Simulation summary

1. tetragonal La2InSi2 in P4/mbm: HSE DOS near EF (about ±0.4 eV) 0.362 states/eV per atom
2. tetragonal Co2ZrSi2 in I4/mmm, substitutional scandium on the cobalt site, sublattice concentration 1/10: LDA DOS near EF (about ±0.4 eV) 0.589 states/eV per atom
3. tetragonal BaAuSn3 in I4mm: HSE DOS near EF (about ±0.4 eV) 0.251 states/eV per atom
4. cubic AsTe in Fm-3m: LDA DOS near EF (about ±0.4 eV) 0.519 states/eV per atom
5. orthorhombic ZrTi2VN4 in F222, neutral zirconium vacancy defect, 32-site supercell: GGA-PBEsol DOS near EF (about ±0.4 eV) 0.433 states/eV per atom, total spin magnetic moment of the cell 0.000 μB, highest spin magnetic moment among all atomic sites 0.000 μB
6. trigonal Fe3Co3Ni4 in P3m1: MS-PBEl DOS near EF (about ±0.4 eV) 0.819 states/eV per atom, spin polarization around the Fermi energy -61.16 %, highest spin magnetic moment among all atomic sites 2.667 μB
7. η2-AlCu: GGA-PBEsol DOS near EF (about ±0.4 eV) 0.207 states/eV per atom
8. tetragonal Hf4MnRh3 in P4/mmm, substitutional platinum on the rhodium site (next to 8 Hf and 6 Rh), sublattice concentration 1/12: rVV10 DOS near EF (about ±0.4 eV) 0.728 states/eV per atom